First-principles data

crystal & space group & case & functional & remark & result \\
\hline
Bi1 In1 Pd2 Sn1 & C2/m & - & r2SCAN meta-GGA & - & K$_{0}$ 86 GPa \\
Al1 Au2 Ba1 Sn1 & P4/nmm & - & SOGGA & - & electronic density of states near the Fermi level (within about 0.4 eV) 0.487 states/eV per atom \\
Fe5Al3B2 & P4/mbm & neutral Al vacancy (15-fold site), 40-atom cell & MS-PBEl & - & electronic density of states near the Fermi level (within about 0.4 eV) 0.530 states/eV per atom; electron spin polarization in an energy window around E$_{F}$ -41.32 %; maximum site-projected spin moment 1.579 μB \\
Ba2 Mg1 Sr1 & P4/mmm & In$_{Mg}$, 1 in 8 & r2SCAN+SOC & - & electronic density of states near the Fermi level (within about 0.4 eV) 1.156 states/eV per atom \\
Al3 Co1 Ni2 Ru2 & R3m & V$_{Co}^{×}$, 32-atom cell & PBEsol+DMFT & - & largest lasting magnetic moment of any d shell in the paramagnetic regime 1.742 μB; maximum instantaneous local moment of a d shell 1.957 μB \\
FeIn3 & P42/mnm & - & rSCAN & - & median optical transition energy 2.299 eV \\
Au1 Pd3 Sn6 & R-3m & (11-20) facet, 4.4 Å film & r2SCAN meta-GGA & - & electronic density of states near the Fermi level (within about 0.2 eV) 0.493 states/eV per atom \\
Nb1 O6 Ta1 V2 & R3 & W$_{V}$ (site 1 of 2), 1 in 8 & PBEsol+DMFT & - & largest lasting magnetic moment of any d shell in the paramagnetic regime 2.609 μB; maximum instantaneous local moment of a d shell 2.786 μB \\
Hg2Zn2S3Te & P3m1 & (11-20) surface, 8.1 Å film & r2SCAN meta-GGA & - & electron affinity χ 4.2 eV \\
K2MgZrSeS3 & Pm & - & PBEsol0 & doubtful: it includes the strain energy of another functional's geometry & energy relative to the composition-weighted average of K$_{2}$MgZrS$_{4}$ and K$_{2}$MgZrSe$_{4}$ in their P2/m forms 0.992 meV per atom \\
Al1 Ga3 Zr3 & C2/m & (001) facet, 12.6 Å film & r2SCAN+D3(BJ)-ATM & - & electronic density of states near the Fermi level (within about 0.2 eV) 0.510 states/eV per atom \\
Br6 Li2 Pt1 & P-31m & two-dimensional structure, 1 layer & HSE06+D3 & - & cleavage energy E$_{cl}$ 0.1 J/m2 \\
Al3 Ga3 S6 Se1 Te2 & Cm & - & DFT (PBEsol) & - & ΔH$_{f}$ -0.7 eV atom⁻¹ \\
P1 W3 & C2 & As$_{P}$, 1 in 8 & MACE-MPA-0 (machine-learned potential) & - & substitutional energy 1.5 eV \\
C5 Hf1 Nb2 Ta2 & C2/m & Hf$_{Ta}^{×}$, 30-atom cell & DFT (PBEsol) & - & electronic density of states near the Fermi level (within about 0.4 eV) 0.306 states/eV per atom \\
Au9 Bi1 Ga2 & P6/mmm & Si$_{Ga}$, 1 in 6 & DFT (PBEsol) & - & substitutional energy 0.5 eV \\
cassiterite (tin dioxide) & - & Ru$_{Sn}$, 1 in 8 & LDA+U & - & cell spin magnetic moment 2 μB; maximum site-projected spin moment 1.321 μB \\
MgSc3N & P1 & As substituting for N (site 2 of 2), 1 in 6 & optB88-vdW & - & electronic density of states near the Fermi level (within about 0.4 eV) 1.004 states/eV per atom \\
Ca2 In8 Sn1 & Cmmm & Ga$_{In}$ (site 3 of 3), 1 in 24 & r2SCAN meta-GGA & - & substitutional energy 0.3 eV \\
ordered Ge$_{2.5}$Si$_{4.5}$C & Pmm2 & Ga$_{Ge}$ (next to 1 C), 1 in 20 & vdW-DF-cx & doubtful: it includes the strain energy of another functional's geometry & substitutional energy 0.2 eV \\
Cs1 Fe2 P1 Sb1 & Cmcm & - & PET-OMat-S (machine-learned potential) & doubtful: the cell and its end members may not have kept one structure & energy relative to the composition-weighted average of CsFe$_{2}$P$_{2}$ and CsFe$_{2}$Sb$_{2}$ in their I4/mmm forms 48.44 meV per atom \\
Hf1 O6 Pb1 Sr2 & P2$_{1}$/c & (010) facet, 5.9 Å film & HSE06 hybrid DFT & - & average nearest-neighbor distance 2.101 Å; vertical distance between the film's topmost and bottommost nuclei 4.965 Å; minimum interatomic distance 1.925 Å \\
germanium diselenide & I-42d & Te$_{Se}$, 1 in 32 & HSE06 hybrid DFT & - & substitutional energy 0.5 eV \\
Cs3H2F & I4/mmm & (100) surface, 6.5 Å film & HSEsol & - & VBM depth below vacuum 3.2 eV \\